First-principles data

## SnSSe on HfSe$_{2}$ with the Se plane at the interface (Se-Sn-S upward), midway between AbC AbC and AbC BcA stacking, sites labeled bottom to top, uppercase for anions and lowercase for cations, strained to the same lattice parameter
rev-vdW-DF2 results
remark: not checked against measurements; sensitive to the choice of valence shells
total energy referenced to the AbC AbC stacking order: 23.12 meV per unit cell
interlayer gap Δz between the interfacial atomic planes: 3.175 Å

## bilayer of HfSSe (S-Hf-Se from the bottom) in AbC BcA stacking, stacking sequence read from the bottom up, capital letters denote anions
HSE06-D3(BJ) on r2SCAN+rVV10 geometries results
remark: not checked against measurements; sensitive to the layer spacing, which this method didn't relax
total energy referenced to the AbC AbC stacking order: 32.53 meV per unit cell